With DFT (r2SCAN), we obtain for Sc5Al2Bi2 (space group Cmce, orthorhombic) an average QTAIM charge of Sc of 1.43 e, an average QTAIM charge of Al of -1.89 e and an average QTAIM charge of Bi of -1.68 e. With r2SCAN+rVV10, we obtain for K2PaNpS4 (space group P2/m) an average QTAIM charge of K of 0.79 e, an average QTAIM charge of Pa of 2.05 e, an average QTAIM charge of Np of 1.79 e and an average QTAIM charge of S of -1.36 e. With DFT (r2SCAN), we obtain for Hf2ZrTaN4 (space group P2/m, monoclinic) an average QTAIM charge of Hf of 2.10 e, an average QTAIM charge of Zr of 1.90 e, an average QTAIM charge of Ta of 1.82 e and an average QTAIM charge of N of -1.98 e. Calculations on BaIr2AsP (space group I4mm, tetragonal) with DFT (r2SCAN) yield an average QTAIM charge of Ba of 1.30 e, an average QTAIM charge of Ir of -0.41 e, an average QTAIM charge of As of -0.23 e and an average QTAIM charge of P of -0.25 e. Calculations on InTaF6 (space group Fm-3m) with DFT (r2SCAN) yield an average QTAIM charge of In of 1.01 e, an average QTAIM charge of Ta of 3.29 e and an average QTAIM charge of F of -0.72 e. Calculations on Na2PdPtIn4 (space group Amm2, orthorhombic) with DFT (r2SCAN) yield an average QTAIM charge of Na of 0.81 e, an average QTAIM charge of Pd of -1.01 e, an average QTAIM charge of Pt of -1.37 e and an average QTAIM charge of In of 0.19 e. Calculations on Ba2Pd3In5 (space group Ibam, orthorhombic) with DFT (r2SCAN) yield an average QTAIM charge of Ba of 1.28 e, an average QTAIM charge of Pd of -0.92 e and an average QTAIM charge of In of 0.04 e. With r2SCAN+rVV10, we obtain for C12H15Cl3NO5P (space group P21, monoclinic) an average QTAIM charge of C of 0.30 e, an average QTAIM charge of H of 0.07 e, an average QTAIM charge of P of 3.60 e, an average QTAIM charge of O of -1.31 e, an average QTAIM charge of N of -1.22 e and an average QTAIM charge of Cl of -0.16 e. With DFT (r2SCAN), we obtain for V7W6 (space group R-3m) an average QTAIM charge of V of 0.38 e and an average QTAIM charge of W of -0.44 e. With r2SCAN+U, we obtain for Na2LiCoF6 (space group I4/m, tetragonal) an average QTAIM charge of Na of 0.92 e, an average QTAIM charge of Li of 0.92 e, an average QTAIM charge of Co of 1.76 e and an average QTAIM charge of F of -0.75 e. Calculations on InCrO3 (space group R-3, rhombohedral) with r2SCAN+U yield an average QTAIM charge of In of 1.94 e, an average QTAIM charge of Cr of 1.88 e and an average QTAIM charge of O of -1.27 e. With r2SCAN+rVV10, we obtain for Na2C6O6S2Cl4·2H2O (space group P21/c, monoclinic) an average QTAIM charge of Na of 0.90 e, an average QTAIM charge of H of 0.62 e, an average QTAIM charge of C of 0.08 e, an average QTAIM charge of O of -1.37 e, an average QTAIM charge of S of 3.48 e and an average QTAIM charge of Cl of -0.17 e.